* Fe3Ga, (10-10) slab, ≈13 Å thick, Fe → Ni substitution at the outermost Fe sites: BEEF-vdW work function 4.84 eV
* tetragonal HfPd5In4 (space group P4/mmm): PET-OMat-S (machine-learned potential) shear modulus (Hill average) 30.16 GPa, Young's modulus (Hill average) 82.57 GPa, elastic constant C11 128.2 GPa, elastic constant C12 97.99 GPa, elastic constant C13 90.22 GPa, elastic constant C33 130.5 GPa
* Ti4NbN4 (space group I4/m), neutral Ti vacancy, 36-atom cell: r2SCAN mean outward shift of the defect site's first shell of neighbours 0.060 Å, largest shift of a host atom 0.090 Å
* ScIn2Ga2N5 (space group Cm): HSE06 mean distance from Ga to its 4 nearest neighbours 1.978 Å
* trigonal Ba2CaScTi2O9 (space group P-3m1): PBEsol density of states within about 0.4 eV of the Fermi level 0.488 states/eV per atom, shear modulus (Hill average) 88.60 GPa, Young's modulus (Hill average) 224.3 GPa, elastic constant C11 280.3 GPa, elastic constant C12 98.56 GPa, elastic constant C13 101.1 GPa
* monoclinic NbCo2Te3 (space group P2_1/m), 2D slab, 2 ML: rVV10 density of states within about 0.2 eV of the Fermi level 0.633 states/eV per atom, largest spin moment on one atom 1.292 μB
* hexagonal Zr12C6As2PSe3 (space group P-62m): SevenNet-0 (machine-learned potential) formation energy -1.13 eV per atom
* monoclinic TiNbWAl9 (space group Cm), V_Al^0 (next to 8 Al, 1 Nb and 3 Ti), 36-atom cell, chemical potentials of the pure elements: LDA (remark: doubtful: it includes the strain energy of another functional's geometry) formation energy 2.54 eV
* tetragonal ordered GaAs0.6Sb0.4 (space group I-4m2): LDA computed gap between filled and empty levels 0.000 eV
* ThSi2-type YSi2 (space group I41/amd): LDA density of states within about 0.4 eV of the Fermi level 0.416 states/eV per atom
* tetragonal Mg3HfPd4 (space group P4/mmm): r2SCAN density of states within about 0.4 eV of the Fermi level 0.461 states/eV per atom
* Ca2Pd6Si (space group R-3m): PET-OMat-S (machine-learned potential) (remark: doubtful) bulk modulus 105 GPa